Computed values

According to DFT-r2SCAN, the (100) surface plane of tetragonal Sr2MnRuO6 [I4/m] has a work function of 4.8 eV.
According to DFT-PBEsol, monoclinic BiTeO4 [Cc] has a calculated band gap of 2.3 eV.
At the r2SCAN+rVV10 level, the (101) surface plane of orthorhombic BiOS [Cmce] shows an ionization energy of 4.8 eV.
At the Meep, on r2SCAN+rVV10 level, Y3Al2Sn2 [Immm] shows a wire-grid extinction ratio at 248 nm of 27.7 dB and a wire-grid transmittance at 248 nm of 48 %.
At the Meep, on r2SCAN level, rhombohedral Bi4Te2S [R-3m] (gap: HSE06, wavelength: 193, period: 100, width: 30, height: 150) shows a wire-grid extinction ratio at 193 nm of 2.6 dB and a wire-grid transmittance at 193 nm of 15 %.
At the DFT-r2SCAN level, the (112) surface of Zn2GeS4 [I-4] shows a surface energy of 0.6 J/m².
According to DFT-r2SCAN, Ti3C2P [P63/mmc] has a magnetic moment of 0.0 μB per atom.
At the DFT-r2SCAN level, PbCu2FeSe4 [I-42m] shows a shear modulus of 16 GPa and a Young's modulus of 44 GPa.
At the DFT-r2SCAN level, monoclinic KPdP [P21/c] shows a shear modulus of 14 GPa and a Young's modulus of 35 GPa.
According to DFT-r2SCAN, cubic FeBe3 [Pm-3m] has a bulk modulus of 154 GPa.
According to r2SCAN+U, the (22-1) surface plane of monoclinic Ca2Mn3O8 [C2/m] has a surface energy of 1.3 J/m².
According to DFT-r2SCAN, orthorhombic Cu2CdGeS4 has an electronic permittivity by r2SCAN of 7.85.
According to DFT-r2SCAN, orthorhombic Ti3Sn7O20 [Amm2] has a formation energy of -2.3 eV per atom.
At the DFT-r2SCAN level, Heusler LiNi2Ge shows a phonon-limited resistivity at 300 K of 9 μΩ cm.
At the TASK level, Cu2CdSnTeSe3 [Cm] shows a calculated excess of the least direct gap over the band gap in TASK of 0.00 eV.
At the r2SCAN, from the optical spectrum level, tetragonal ScMn2Al5 [I4/mmm] shows a plasma energy of the free electrons of 2.93 eV.